DFT results

Within the study of a defect (r2SCAN+rVV10, against HSE06's band edges), a nickel interstitial defect in Sb₂O₃ (Pnma, No. 62) is found to have a defect's formation energy in mid-gap, under the growth that favours it of 1.62 eV and a mid-gap cost of interstitial Ni from its element of 1.22 eV. Interstitial H in HgCdBe2Te4 (I-4) was studied in the study of a defect (r2SCAN, against HSE06's band edges), where its defect's formation energy in mid-gap, under the growth that favours it equals 2.01 eV. Tellurium-site antimony in SiTe₂ (I4̄2d, No. 122) was studied in the study of a defect (r2SCAN+rVV10, against HSE06's band edges), where its defect's formation energy in mid-gap, under the growth that favours it equals 1.51 eV. A hydrogen interstitial defect in Sc₃O₄F (C2/m, No. 12) was studied in the study of a defect (r2SCAN, against HSE06's band edges), where its defect's formation energy in mid-gap, under the growth that favours it equals 0.58 eV. Within the study of a defect (r2SCAN, against HSE06's band edges), a hydrogen interstitial defect in NaAg₃HfTe₄ (P4̄3m, No. 215) is found to have a defect's formation energy in mid-gap, under the growth that favours it of 1.83 eV. A hydrogen interstitial defect in BP (P6₃mc, No. 186) was studied in the study of a defect (r2SCAN, against HSE06's band edges), where its defect's formation energy in mid-gap, under the growth that favours it equals 3.44 eV. A hydrogen interstitial defect in kesterite Cu₂ZnSiSe₄ was studied in the study of a defect (r2SCAN, against HSE06's band edges), where its defect's formation energy in mid-gap, under the growth that favours it equals 1.89 eV. A nickel interstitial defect in zircon-type HfSiO₄ was studied in the study of a defect (r2SCAN, against HSE06's band edges), where its defect's formation energy in mid-gap, under the growth that favours it equals 3.61 eV and its mid-gap cost of interstitial Ni from its element equals 3.61 eV. Within the study of a defect (r2SCAN+rVV10, against HSE06's band edges), magnesium-site lithium in NiAs-type MgTe is found to have a defect's formation energy in mid-gap, under the growth that favours it of 0.02 eV. N on O's site in BeAl2O4 (Pnma) was studied in the study of a defect (r2SCAN, against HSE06's band edges), where its defect's formation energy in mid-gap, under the growth that favours it equals 1.51 eV. Within the study of a defect (r2SCAN, against HSE06's band edges), N on O's site in Mg2GeO4 (Fd-3m) is found to have a defect's formation energy in mid-gap, under the growth that favours it of 3.15 eV. Within the study of a defect (r2SCAN, against HSE06's band edges, with one trapped carrier's self-interaction removed), a sodium interstitial defect in MgBeAl₂Si₂N₆ (P2₁, No. 4) is found to have a defect's formation energy in mid-gap, under the growth that favours it of 2.43 eV and a mid-gap cost of interstitial Na from its element of 2.43 eV.